First-principles data

* Si<sub>5</sub>GeN<sub>8</sub> (Cc, no. 9), -2.4% uniaxial strain along [100]: GFN1-xTB (tight binding) energy relative to the unstrained cell 4.601 meV/atom, uniaxial stress, positive in tension -5.239 GPa
* HZO (P-4m2, no. 115), +1% uniaxial strain along [001]: PBE energy relative to the unstrained cell 0.729 meV/atom, uniaxial stress, positive in tension 2.385 GPa
* GeSi<sub>3</sub>C<sub>3</sub>Sn (P3m1, no. 156), -1.5% biaxial strain in the (0001) plane: PBEsol (remark: doubtful) energy relative to the unstrained cell 6.313 meV/atom
* paraelectric lithium niobate (R-3c, no. 167), -2% biaxial strain in the (11-20) plane: PET-OMAD-S (machine-learned potential) energy relative to the unstrained cell 8.202 meV/atom, mean in-plane stress, positive in tension -6.393 GPa
* cadmium sulfide (P3m1, no. 156), +3% biaxial strain in the (0001) plane, other dimensions held: PET-OMat-S (machine-learned potential) energy relative to the unstrained cell 16.99 meV/atom, mean in-plane stress, positive in tension 3.236 GPa
* Al<sub>2</sub>InSb<sub>3</sub> (P1, no. 1), +4.5% uniaxial strain along [001], other dimensions held: PET-OMAD-S (machine-learned potential) energy relative to the unstrained cell 15.57 meV/atom, uniaxial stress, positive in tension 3.493 GPa
* Ga<sub>4</sub>InP<sub>3</sub>As<sub>2</sub> (R3m, no. 160), -2% biaxial strain in the (10-10) plane: MACE-MPA-0+D3(BJ) (machine-learned potential) energy relative to the unstrained cell 7.993 meV/atom, mean in-plane stress, positive in tension -2.894 GPa
* Ca3CdO4 (Cmmm), -1.5% uniaxial strain along [100]: PET-OMAD-S (machine-learned potential) energy relative to the unstrained cell 1.530 meV/atom, uniaxial stress, positive in tension -2.490 GPa
* GaAl5N6 (P31m), +2% biaxial strain in the (11-20) plane: PBE energy relative to the unstrained cell 10.28 meV/atom, mean in-plane stress, positive in tension 7.517 GPa
* ReW<sub>2</sub>O<sub>9</sub> (Cmmm, no. 65), +1.5% uniaxial strain along [100]: PET-OMAD-S (machine-learned potential) energy relative to the unstrained cell 2.083 meV/atom, uniaxial stress, positive in tension 3.300 GPa
* In7GaTe4Se4 (Pm), -2% uniaxial strain along [100]: rev-vdW-DF2 energy relative to the unstrained cell 1.855 meV/atom, uniaxial stress, positive in tension -0.890 GPa
* arsenic trisulfide, two-dimensional (2D) nanosheet, +2% uniaxial strain in its plane, at right angles to a shortest lattice vector, other dimensions held: PET-MAD-S 1.6 (machine-learned potential) (remark: doubtful: it relaxed to a cell whose proportions differ from the given one's by over 8%) energy relative to the unstrained cell 1.938 meV/atom, uniaxial stress, positive in tension 0.582 N/m
* Al<sub>2</sub>NP (R3m, no. 160), -0.75% uniaxial strain along [0001]: PBE energy relative to the unstrained cell 0.688 meV/atom, uniaxial stress, positive in tension -1.866 GPa
* Zn<sub>2</sub>SSe (P-4m2, no. 115), +2% biaxial strain in the (001) plane, other dimensions held: LDA energy relative to the unstrained cell 7.254 meV/atom, mean in-plane stress, positive in tension 3.181 GPa
* Ga<sub>4</sub>N<sub>2</sub>PAs (Pm, no. 6), +2.4% biaxial strain in the (010) plane, other dimensions held: PET-OMat-S (machine-learned potential) energy relative to the unstrained cell 12.94 meV/atom, mean in-plane stress, positive in tension 4.770 GPa
* MoSiC2 (P-4m2), +1% biaxial strain in the (001) plane: PET-OMat-S (machine-learned potential) energy relative to the unstrained cell 1.687 meV/atom, mean in-plane stress, positive in tension 2.227 GPa
* Al<sub>4</sub>Cu<sub>11</sub>Ag (P-4m2, no. 115), +0.5% biaxial strain in the (001) plane: PET-OMAD-S (machine-learned potential) energy relative to the unstrained cell 0.194 meV/atom, mean in-plane stress, positive in tension 0.487 GPa
* hexagonal lithium phosphide (P6<sub>3</sub>/mmc, no. 194), +2% biaxial strain in the (0001) plane: revPBE+D3(BJ) energy relative to the unstrained cell 4.693 meV/atom, mean in-plane stress, positive in tension 2.784 GPa
* BaCaNb2O6 (P4/mmm), -4.5% biaxial strain in the (001) plane, other dimensions held: PBEsol energy relative to the unstrained cell 90.43 meV/atom, mean in-plane stress, positive in tension -27.70 GPa
* Al3InAs4 (P-43m), +1% uniaxial strain along [110]: r2SCAN energy relative to the unstrained cell 0.791 meV/atom, uniaxial stress, positive in tension 1.048 GPa
* Ca<sub>6</sub>N<sub>2</sub>SbAs (Fm-3m, no. 225), +2.4% biaxial strain in the (110) plane: PBE energy relative to the unstrained cell 10.47 meV/atom, mean in-plane stress, positive in tension 3.059 GPa
* Sn<sub>8</sub>AuSb (C222, no. 21), -0.75% biaxial strain in the (001) plane: PET-OMAD-S (machine-learned potential) energy relative to the unstrained cell 0.518 meV/atom, mean in-plane stress, positive in tension -0.419 GPa
* W<sub>2</sub>GaCuO<sub>8</sub> (P2, no. 3), -3.6% uniaxial strain along [001]: PET-MAD-S 1.6 (machine-learned potential) energy relative to the unstrained cell 9.143 meV/atom, uniaxial stress, positive in tension -7.475 GPa
* cubic lanthanum aluminate, +1.6% uniaxial strain along [111]: PET-OMat-S (machine-learned potential) energy relative to the unstrained cell 3.046 meV/atom, uniaxial stress, positive in tension 5.469 GPa
* TiBi<sub>2</sub>MgO<sub>6</sub> (R-3, no. 148), +3% biaxial strain in the (0001) plane: SevenNet-0+D3(BJ) (machine-learned potential) energy relative to the unstrained cell 17.07 meV/atom, mean in-plane stress, positive in tension 6.975 GPa
* In<sub>5</sub>N<sub>2</sub>P<sub>3</sub> (Imm2, no. 44), -2.25% uniaxial strain along [100]: MACE-MPA-0 (machine-learned potential) energy relative to the unstrained cell 2.942 meV/atom, uniaxial stress, positive in tension -1.933 GPa
* SrMg2Bi2 (P-3m1), -2.4% uniaxial strain along [11-20]: PET-OMAD-S+D3(BJ) (machine-learned potential) energy relative to the unstrained cell 3.028 meV/atom, uniaxial stress, positive in tension -1.346 GPa
* Al<sub>2</sub>TeSe (R3m, no. 160), +2.25% shear strain between [11-20] and [0001]: LDA energy relative to the unstrained cell 0.381 meV/atom, shear stress 0.202 GPa
* Cr3Si-type OsNb<sub>3</sub>, +1% uniaxial strain along [001]: SevenNet-l3i5 (machine-learned potential) energy relative to the unstrained cell 0.809 meV/atom, uniaxial stress, positive in tension 1.485 GPa
* Al<sub>3</sub>InCd<sub>2</sub>O<sub>8</sub> (Cm, no. 8), +3% biaxial strain in the (001) plane: PBEsol energy relative to the unstrained cell 14.32 meV/atom, mean in-plane stress, positive in tension 6.796 GPa
* CuAu-ordered copper indium diselenide, -2% biaxial strain in the (001) plane: rSCAN energy relative to the unstrained cell 4.587 meV/atom, mean in-plane stress, positive in tension -1.423 GPa
* ZnMgO<sub>2</sub> (Pmn2<sub>1</sub>, no. 31), -0.8% biaxial strain in the (001) plane: rigid-ion Morse (force field) energy relative to the unstrained cell 0.739 meV/atom, mean in-plane stress, positive in tension -1.275 GPa